Computed values

We ran r2SCAN on an In atom (bonded to 5 O; 3.05 Å from the defect) at interstitial H (charge +1; as a hydroxyl; nearest metals In at 2.7 Å, Zn at 2.8 Å, In at 2.8 Å, In at 3.1 Å and In at 3.1 Å) in a-InGaZnO$_{4}$ model prepared by cooling at 270 K/ps (remark: such values missed their lab check, which had only other elements; a learned potential made the glass; includes a lasting rearrangement of the glass) and found that its ¹¹⁵In quadrupolar coupling constant C_Q is -260 MHz and its asymmetry η$_{Q}$ of the quadrupole coupling tensor is 0.56.